Simulation summary

Q: What does B3LYP-D4/C-PCM give for transition state 3 for aqueous-phase rupture of the Si–N bond by OH⁻ in a Si(OH)3-NH2 cluster representing silicon nitride (2 further explicit waters, etchant at 1 mol/L, associative path; at this point: H transfer)?
A: The Si-N distance (bond to the leaving group) is 2.061 Å and the magnitude of the imaginary frequency is 787 cm-1.

Task: estimate the B3LYP-D4/C-PCM result for the first saddle point on the pathway for aqueous-phase Si–N cleavage by H3PO4 in a SiF3–N(SiH3)2 cluster representing silicon nitride (no further explicit waters, etchant at 1 mol/L, associative path; at this point: Si-O forms).
Answer: Si-N distance (bond to the leaving group) 1.692 Å, magnitude of the imaginary frequency 96 cm-1, Si-O distance (forming bond) 2.313 Å and angle between the forming bond and the bond to the leaving group 84 degrees

Task: estimate the B3LYP-D4/C-PCM result for the third transition state in the aqueous cleavage of the Si-N bond of Si(OSi(OH)3)(OH)2-NHSiH3 (a cluster model of nitride with silica on it) by HO2⁻ (keeping its O-O bond) (3 further explicit waters, etchant at 1 mol/L, associative path; at this point: Si-N breaks).
Answer: Si-N distance (bond to the leaving group) 2.667 Å and magnitude of the imaginary frequency 106 cm-1

Q: What does ωB97X-D3(BJ) give for the transition state of the gas-phase ligand exchange Hf(N(CH3)2)4 + SiH(CH3)3 → HfH(N(CH3)2)3 + Si(CH3)3(N(CH3)2) (reaction path with 2S+1 = 1)?
A: The Si-N distance (forming bond) is 2.04 Å and the Si-N Mayer bond order (forming bond) is 0.59.

Task: estimate the B3LYP-D4/C-PCM result for the first transition state in the aqueous cleavage of the Si-N bond of Si(OH)3-NHSi(NH2)3 (a cluster model of silicon nitride) by acid hydrolysis with H3O⁺ (3 further explicit waters, etchant at 1 mol/L, associative path; at this point: Si-O forms).
Answer: Si-N distance (bond to the leaving group) 1.888 Å, magnitude of the imaginary frequency 136 cm-1, Si-O distance (forming bond) 2.374 Å and angle between the forming bond and the bond to the leaving group 174 degrees

Q: What does B3LYP-D4/C-PCM give for the third intermediate in the aqueous cleavage of the Si-N bond of SiF3-NHBH2 (a cluster model of SiBN) by water (helped by H3PO4) (3 further explicit waters, etchant at 1 mol/L, associative path; at this point: adduct)?
A: The Si-N distance (bond to the leaving group) is 2.013 Å, the Si-O distance (new bond) is 1.653 Å and the angle between the new bond and the bond to the leaving group is 87 degrees.

Task: estimate the B3LYP-D4/C-PCM result for the second transition state in the aqueous cleavage of the Si-N bond of Si(NH2)2(OH)-NHSiH3 (a cluster model of silicon nitride) by F⁻ (6 further explicit waters, etchant at 1 mol/L, associative path; at this point: H transfer).
Answer: Si-N distance (bond to the leaving group) 1.912 Å and magnitude of the imaginary frequency 1023 cm-1

Task: estimate the B3LYP-D4/C-PCM result for the fourth intermediate in the aqueous cleavage of the Si-N bond of Si(NH2)3-N(CH3)SiH3 (a cluster model of SiCN) by water (3 further explicit waters, in pure water, associative path; at this point: adduct).
Answer: Si-N distance (bond to the leaving group) 1.994 Å

Q: What does B3LYP-D4/C-PCM give for the fourth intermediate in the aqueous cleavage of the Si-N bond of SiF3-NHSi(OH)3 (a cluster model of silicon nitride) by H3PO4 (3 further explicit waters, etchant at 1 mol/L, associative path; at this point: adduct)?
A: The Si-N distance (bond to the leaving group) is 2.004 Å.

Task: estimate the B3LYP-D4/C-PCM result for the second transition state in the aqueous cleavage of the Si-N bond of Si(NH2)(OH)2-NHSiH3 (a cluster model of silicon nitride) by HF with HCl (3 further explicit waters, etchant at 1 mol/L, its parts already together, associative path; at this point: H transfer).
Answer: Si-N distance (bond to the leaving group) 1.805 Å and magnitude of the imaginary frequency 866 cm-1

Task: estimate the B3LYP-D4/C-PCM result for the fourth transition state for breaking the Si-N bond of Si(NHSiH3)F2-NHSiH3 by water with NH3 assisting, in aqueous solution, with Si(NHSiH3)F2-NHSiH3 as a cluster model of silicon nitride (3 further explicit waters, etchant at 1 mol/L, associative path; at this point: Si-N breaks).
Answer: Si-N distance (bond to the leaving group) 2.337 Å and magnitude of the imaginary frequency 128 cm-1